Computed values

formula, space group, case, functional, remark, result
an adlayer of MoCp on Mo/N-terminated β-Mo2N(001), -, 1.08 nm² cell, r2SCAN+rVV10//rev-vdW-DF2, not checked against measurements; lies above a mixture of thinner and denser layers in rev-vdW-DF2, "average formation energy per adsorbate with respect to solid Mo, CH4 gas and H2 gas, 1.9 adsorbates/nm² 5.40 eV"
substitutional N at the O site in a-InGaZnO with In:Ga:Zn = 1:3:2, -, "at an O site with original bond lengths of 1.82 and 1.88 Å (Ga–O) and 1.94 Å (Zn–O), E_F at the CBM, relative to ½N2 and ½O2", HISS, "a learned potential made the glass; not checked against measurements, and a related check on crystals missed; one site in one model", "defect formation energy, q = +1 6.72 eV; defect formation energy, q = -1 3.50 eV"
a-In-Zn-O (cation ratio In:Zn = 2:1), -, "96 O atoms, melt-quench model no. 1, without defects", LAK on r2SCAN geometries, such values missed their lab check; a learned potential made the glass, absolute oxygen-17 quadrupolar coupling C_Q averaged over all oxygen atoms 2.55 MHz; average magnitude of C_Q(¹⁷O) for the 24 O atoms bonded to 3 metals 4.00 MHz; average magnitude of C_Q(¹⁷O) for the 67 O atoms bonded to 4 metals 2.10 MHz; average magnitude of C_Q(¹⁷O) for the 5 O atoms bonded to 5 metals 1.48 MHz
pre-reactive complex for the protonolysis reaction TaF5 + H2O2 → Ta(OOH)F4 + HF in the gas phase, -, singlet spin state, r2SCAN-D4//ωB97X-D3(BJ), not checked against measurements, relative enthalpy at 298 K (vs. separated reactants) -81.5 kJ mol⁻¹
hydroxylated (0001) surface of α-Al2O3 (15.3 bridging OH per nm²) after OH-to-Br exchange of 0.7 per nm², -, "reaction OH(surface) + 1/2 Br2(g) → Br(surface) + 1/2 O2(g) + 1/2 H2(g), surface unit cell of 1.37 nm²", rev-vdW-DF2//r2SCAN+rVV10, not checked against measurements, mean reaction energy between zero coverage and this coverage 2.28 eV
Mo, "Im-3m, cubic", "N–vacancy complex, N at a site neighboring 5 Mo", DFT (r2SCAN), -, closest N-Mo contact 2.03 Å; N–vacancy distance (vacancy on the nearest ideal Mo site) 1.38 Å
Si-I, -, "Te at a substitutional site complexed with a single vacancy, charge -1, spin 1/2, about Cs symmetry, nucleus: Si with 4 Si at 2.36 to 2.37 Å, 6.15 Å from the atom with the most spin, mean of 2 alike", DD-PBE0 on HSE06 geometries, the isotropic part lacks core polarization, Fermi-contact hyperfine coupling a for silicon-29 -8.89 MHz; ²⁹Si anisotropic HFCC A_aniso (A∥ = A_iso + 2A_aniso) -1.71 MHz
SiBr3N(CH3)2(ads) → SiBr2N(CH3)2(ads) + Br(ads) on Si-terminated TaSi2(10-12), -, -, RPBE//rev-vdW-DF2, "the reactant is unbound in this method, so this means little", E_a from the adsorbed reactant 0.73 eV
L12 Rh3Ta, -, -, DFT (PBEsol), not checked against measurements, ballistic conductance per unit area across the (001) plane 0.787 ×10¹⁵ S/m²; ballistic conductance per unit area across the (110) plane 0.760 ×10¹⁵ S/m²; ballistic conductance per unit area across the (111) plane 0.772 ×10¹⁵ S/m²; orientation-averaged ballistic conductance per unit area 0.774 ×10¹⁵ S/m²
a-In-Zn-O (cation ratio In:Zn = 1:5), -, "O atom (bonded to 2 In and 2 Zn; 2.83 Å from the defect) at interstitial H (charge +1; as a hydroxyl; nearest metals Zn at 2.4 Å, Zn at 2.5 Å, Zn at 2.6 Å, Zn at 2.6 Å and Zn at 2.7 Å)", HSE06 on r2SCAN geometries, such values missed their lab check; a learned potential made the glass; includes a lasting rearrangement of the glass, ¹⁷O NMR quadrupolar coupling parameter C_Q 3.93 MHz
[TaCl(OH)4(H2O)] = [TaOCl(OH)3(H2O)]⁻ + H⁺ in aqueous solution, -, -, r2SCAN-D4/SMD//B3LYP-D4 with 12 explicit outer waters, the same calculation in ωB97M-V/SMD missed its lab check; the method's mean absolute error on like measurements is 2.6 log units, "dissociation constant (pKa, 25 °C) 2.9"
gaseous GeMe3(NCO), -, name: (isocyanato)trimethylgermane, PBE0-D3(BJ)//ωB97X-D3(BJ), not checked against measurements; the ion is at best metastable; a dipole-bound anion wouldn't show in this basis, adiabatic electron affinity EA_ad -0.69 eV
substitutional N at the O site in a-InGaZnO with In:Ga:Zn = 4:1:1, -, "O site, originally CN = 4 with r(O–In) = 2.12, 2.15, 2.17, 2.20 Å", DD-PBE0, "a learned potential made the glass; not checked against measurements, and a related check on crystals missed; one site in one model", reaction energy ΔE for V_O (charge 0) + ½N2 → filled site (charge -1) with E_F at the conduction band minimum (negative if favourable) 0.17 eV; reaction energy ΔE for V_O (charge +2) + ½N2 → filled site (charge -1) with E_F at the conduction band minimum (negative if favourable) 0.85 eV
gas-phase reaction CoCp(CO) + HOSiH2OSiH2OH → CoH(OSiH2OSiH2OH)Cp(CO), -, second reactant: a molecular model of a pair of neighbouring silanols; surface modeled: silica, ωB97M-V//ωB97X-D3(BJ), not checked against measurements, "ΔH_rxn at 298 K 5.8 kJ mol⁻¹; reaction Gibbs free energy (T = 100 °C, p = 1 bar) 89.6 kJ mol⁻¹; reaction Gibbs free energy (T = 200 °C, p = 1 bar) 112.7 kJ mol⁻¹; reaction Gibbs free energy (T = 300 °C, p = 1 bar) 135.9 kJ mol⁻¹; reaction Gibbs free energy (T = 400 °C, p = 1 bar) 159.0 kJ mol⁻¹"
scission of SiHI2* into SiI2* and H* on the (100) face of the δ phase of Ni2Si terminated by Ni (axes b < a < c), -, -, rev-vdW-DF2, this method missed its lab check, E_a from the adsorbed reactant 0.39 eV
a-In-Ga-O (cation ratio In:Ga = 1:1), -, "O atom (bonded to 2 In and 1 Ga; 3.23 Å from the defect) at interstitial H (charge +1; as a hydroxyl; nearest metals Ga at 2.4 Å, In at 2.7 Å, In at 2.8 Å, Ga at 3.1 Å and Ga at 3.3 Å)", HSE06 on r2SCAN geometries, such values missed their lab check; a learned potential made the glass, ¹⁷O NMR quadrupolar coupling parameter C_Q 5.43 MHz